Computed values

We ran r2SCAN on RbCdSbBr3Cl3 [P1] (uniaxial strain ε = +0.8% along [100]) and found that its E_strain is 0.093 meV per atom and its tension-positive uniaxial stress is 0.101 GPa.
When ordered Mg0.5Zn0.5O [R-3m] ([0001]–[11-20] shear strain: +1.8%) is calculated with r2SCAN, the E_strain is 0.726 meV per atom and the shearing stress is 1.371 GPa.
We ran r2SCAN on zinc-blende Si0.5Ge0.5 (+1.2% (110) biaxial strain) and found that its E_strain is 3.599 meV per atom and its average in-plane normal stress (+ tensile, − compressive) is 2.320 GPa.
When InAlP2 [P-4m2] (+3% biaxial strain in the (100) plane) is calculated with LDA, the E_strain is 19.18 meV per atom and the average in-plane normal stress (+ tensile, − compressive) is 4.472 GPa.
When CsRb2MgBr5 [Immm] (+1.5% (100) biaxial strain) is calculated with PBEsol, the E_strain is 1.785 meV per atom and the average in-plane normal stress (+ tensile, − compressive) is 0.509 GPa.
When Ba3Ti2S6 [I4/mmm] (+1% biaxial strain in (001), no Poisson relaxation) is calculated with MACE-MPA-0 (machine-learned potential), the E_strain is 1.868 meV per atom and the average in-plane normal stress (+ tensile, − compressive) is 1.114 GPa.
We ran OFR2 on 2H-gold (uniaxial strain ε = +1% along [11-20]) (remark: doubtful: the k-mesh, or the interpolation on it, may be too coarse) and found that its E_strain is 0.736 meV per atom and its tension-positive uniaxial stress is 1.319 GPa.
When SrCaO2 [I41/amd] (+3% uniaxial strain along [110]) is calculated with r2SCAN+D3(BJ)-ATM, the E_strain is 6.755 meV per atom and the tension-positive uniaxial stress is 4.653 GPa.